{"compound": "tetragonal CaO2(001) with an orthorhombic Sr3GeO(010) overlayer", "method": "r2SCAN+rVV10", "ideal work of separation [J m-2]": 0.80, "smallest cross-interface atomic separation [Å]": 2.19, "interface dipole potential step ΔV [eV]": 0.11}
{"compound": "PtSi on top of AlGaSb2(110)", "method": "DFT (r2SCAN)", "interfacial energy σ [J m-2]": 0.20}